{"compound": "ullmannite-type IrSbSe", "space_group": "P213, cubic", "system": "anion: Se", "method": "r2SCAN+rVV10", "ΔE_rxn for hydrolytic decomposition yielding H2Se [eV per H₂O]": 1.51}
{"compound": "RbScInSe3", "space_group": "C2/m", "system": "anion: Se", "method": "r2SCAN+rVV10", "ΔE_rxn for hydrolytic decomposition yielding H2Se [eV per H₂O]": -0.58}